palladium silicide (Pd₂Si) (P6̄2m, No. 189), 0.2 at% Pd above stoichiometry
functional: r2SCAN + dilute-defect thermodynamics
remark: this method missed its lab check on diffusion in compounds; a lower path may exist; may depend on the cell's size; the crystal distorts easily, so it may depend on the cell
effective activation energy for divacancy-mediated diffusion along the c axis at 300 °C (formation + migration): 2.14 eV

aluminum arsenide (AlAs), K substitutional on Al (KAl)
functional: HSE06
remark: may be too deep; not converged with the cell's size
zero-phonon transition energy for electron capture by the q = 0 defect: 1.22 eV
E_rel (e⁻ capture at q = 0): 0.54 eV
average phonon energy for electron capture in charge state 0: 26 meV
lower bound on the HR factor for electron capture at charge 0: 20.6
classical ΔEb for nonradiative electron capture at charge 0: 0.22 eV
emission maximum assuming radiative electron capture by a center of charge 0: 0.69 eV

Si-C bond breaking by OH⁻ in the water-solvated SiF₃-CH₃ cluster model of a low-permittivity organosilicate, no further explicit waters, etchant at 1 mol/L, associative path
functional: r2SCAN-D4/SMD//B3LYP-D4
remark: this method missed its lab check; with so few waters the separated reactants lie too high, so the etchant seems too reactive
Gibbs free energy of the reactant complex relative to the separated reactants at 25 °C: 16.5 kJ mol⁻¹
activation free energy from the separated reactants to the first transition state (Si–O bond formation) at 25 °C: 22.2 kJ mol⁻¹
ΔG(separated reactants → intermediate adduct) at 25 °C: -101.3 kJ mol⁻¹
ΔG‡(TS2) with respect to the separated reactants for Si–C scission with H transfer at 25 °C: 35.0 kJ mol⁻¹
Gibbs free energy of the product complex relative to the separated reactants at 25 °C: -166.2 kJ mol⁻¹

trimolybdenum silicide (Mo₃Si) (Pm3̄n, No. 223), Pt substitutional on Mo (PtMo)
functional: LAK + defect scattering theory
remark: not checked against measurements
Δρ0/c in the dilute limit: 20.4 μΩ cm per at.%